Calculated properties

Compound; Space group; Case; Theory; Remark; Result
the aqueous cleavage of the Si-Ge bond of SiHF2-GeH3 (a cluster model of SiGe) by HF2⁻; -; 3 further explicit waters, etchant at 1 mol/L, associative path; LC-ωPBE-D3(BJ)/SMD//B3LYP-D4; "this method missed its lab check; the change with temperature is unreliable; ωB97M-V's barriers for Ge and SiGe are far above those from measured etch rates"; log10 of the reaction rate per bond in 1/s from the Eyring equation at 80 °C with 1 M etchant 2.3
trigonal SiO2; P3121, trigonal; cleavage along the (0001) plane, α-quartz type, cleaved between atomic layers 0.54 Å apart, both surfaces O-terminated; r2SCAN; "not checked against measurements; may depend on the slab's thickness; the slab may have begun to change phase, so it may depend on the thickness"; Griffith work of fracture after relaxation in a 1×1 in-plane cell (both fracture surfaces together) 1.202 J/m²
a-InGaZnO4 (cooling rate 3 K/ps); -; "In atom (bonded to 5 O; 3.62 Å from the defect) at an O vacancy (charge +2; the missing O was bonded to 1 Ga and 2 Zn; nearest metals Ga at 2.0 Å, Zn at 2.1 Å, Zn at 2.7 Å, Ga at 3.1 Å and Ga at 3.1 Å)"; LAK on r²SCAN geometries; "such values missed their lab check, which had only other elements; a learned potential made the glass; the structure isn't a minimum in HSE06; includes a lasting rearrangement of the glass"; ¹¹⁵In NQCC (C_Q) -285 MHz
Rh; -; -; r2SCAN; not checked against measurements; ρ₀ × λ, isotropic constant electron mean free path 3.22 ×10⁻¹⁶ Ω m²
pristine Cu(111); -; reaction HfCp2Cl2 → Hf(C5H5)2Cl* + Cl* (HfCp2Cl2 = dichlorobis(cyclopentadienyl)hafnium), lateral cell area 0.88 nm², under 10 Pa of gas; transition-state theory on rev-vdW-DF2//r²SCAN+rVV10; "this method missed its lab check on sticking probabilities; the product can fall back, so it assumes a further step that takes 1 s"; "log10 of the site-normalized net reaction rate in s⁻¹ at 150 °C, with competing channels neglected -9.5; log10 of the site-normalized net reaction rate in s⁻¹ at 250 °C, with competing channels neglected -10.2; log10 of the site-normalized net reaction rate in s⁻¹ at 350 °C, with competing channels neglected -10.7; log10 of the site-normalized net reaction rate in s⁻¹ at 450 °C, with competing channels neglected -11.0"
isolated neutral N–I atom pair; -; lowest state found, head-on (180° c.m. scattering), c.m. energies; scalar-relativistic r²SCAN; not checked against measurements; "turning-point distance for a collision energy of 1 eV 1.557 angstrom; turning-point distance for a collision energy of 3 eV 1.487 angstrom; turning-point distance for a collision energy of 10 eV 1.346 angstrom; turning-point distance for a collision energy of 30 eV 1.165 angstrom; turning-point distance for a collision energy of 100 eV 0.921 angstrom; turning-point distance for a collision energy of 300 eV 0.676 angstrom"
one Na atom on a substrate-free 1H-TaS2 single layer with an isolated S vacancy in the upper atomic plane of S; -; landing site when arriving from above, periodic 47-atom sheet; rev-vdW-DF2; -; work function of the face carrying the atom 4.94 eV
Ta_6 supported on CH3-passivated Si(111), every top-layer Si atom capped by a single CH3; -; most stable configuration found, no reaction with the surface; rev-vdW-DF2; "the same calculation in r2SCAN+rVV10 missed its lab check; rests on an intact structure that is metastable against reacting with the surface"; "reaction energy for dissociation into adsorbed fragments of 4 and 2 atoms 7.08 eV; reaction energy for dissociation into adsorbed fragments of 3 and 3 atoms 7.48 eV"
Zn in hcp Ru at the symmetric tilt grain boundary with boundary plane (10-12) and rotation axis [1-210]; -; 0.69 nm² per solute atom; r2SCAN; this method missed its lab check; energy change on moving the solute from a substitutional site in bulk Ru to the most stable segregation site -0.56 eV
pristine W(110); -; "reaction [C2H6N]* + HfCp(OMe)3 → OMe* + [C2H6N]Hf(C5H5)(OMe)2 (HfCp(OMe)3 = (cyclopentadienyl)trimethoxohafnium) at a full inhibitor layer of bis(dimethylamino)dimethylsilane (bound by SiMe2(NMe2)2 → SiC4H12N* + C2H6N*; 1.3 per nm²), lateral cell area 1.48 nm², under 10 Pa of gas"; transition-state theory on optB88-vdW//r²SCAN+rVV10; "not checked against measurements; a structure isn't fully relaxed; from a constrained structure, not a true saddle; with estimated vibrations"; log k (base 10, k in s⁻¹) for the surface reaction from the adsorbed state at 250 °C -8.2
monoclinic ZrO2; P21/c, monoclinic; vanadium substitutional on Zr, defect charge of +1; r2SCAN; such values missed their lab check; "O 1s binding energy shift relative to defect-free bulk in the initial-state approximation (single atom 2.8 Å from the defect centre) -0.38 eV; initial-state ΔEB(O 1s), defective minus perfect crystal, for a single atom 3.6 Å from the defect centre (lower signed value of 2 site types there) 0.12 eV; initial-state chemical shift of the oxygen 1s binding energy, referenced to the perfect lattice, for the atom with the higher value of 2 distinct kinds lying 3.6 Å from the centre of the defect 0.20 eV; O 1s binding energy shift relative to defect-free bulk in the initial-state approximation (single atom 4.2 Å from the defect centre) 0.34 eV"
Ir(111), with a quarter layer of O in fcc hollows (2×2); -; reaction RuCp2 → C10H9Ru* + H* (dissociative adsorption), 1.02 nm² surface cell; r²SCAN+rVV10; the saddle covers only a later part of the step; "d(H–C) at the TS (bond cleaved) 1.51 angstrom; minimum possible magnitude of the imaginary frequency at the saddle point 361 1/cm"